DFT results

formula, space group, theory, remark, formation energy from the elements [eV/atom]
NaNiSe2, "C2/c, monoclinic", LAK, doubtful: it includes the strain energy of another functional's geometry, -0.48
Sr2RuPbO6, I4/m, r2SCAN, doubtful: it includes the strain energy of another functional's geometry, -1.95
Cs2InBiCl6, P4/mmm, revPBE+D3(BJ), doubtful: it includes the strain energy of another functional's geometry, -1.50
Al2GeSiO7, "Cm, monoclinic", PBE, -, -2.53
TiCoNiAl, "P4mm, tetragonal", BLYP, doubtful: it includes the strain energy of another functional's geometry, -0.52
Ca2HfNbO6, P4/mmm, MACE-MPA-0 (machine-learned potential), -, -3.09
TiNbNi4, F-43m, MACE-MPA-0 (machine-learned potential), -, -0.25
CoAgSnSb, "Pmn21, orthorhombic", PBEsol, doubtful: it includes the strain energy of another functional's geometry, 0.10
W2MoSe9, "Cmmm, orthorhombic", PBE, -, 0.14
ordered MoS0.5Se1.5, "P3m1, trigonal", PBE, doubtful: it includes the strain energy of another functional's geometry, -0.68
LaLu5Al2O12, "Cm, monoclinic", PBE, doubtful: it includes the strain energy of another functional's geometry, -3.36
Pb2CdS2Se, "P3m1, trigonal", PET-OMat-S (machine-learned potential), -, -0.53